Simulation summary

[GGA-PBEsol] Si(111), with one CH3 on each top Si atom, band of the symmetric C-H stretch of CH3 bonded to Si (9 modes per cell), 1.2 nm² cell (remark: not checked against measurements; rough, from few k-points): IIR per cell (in-plane, x + y) = 0.6 km/mol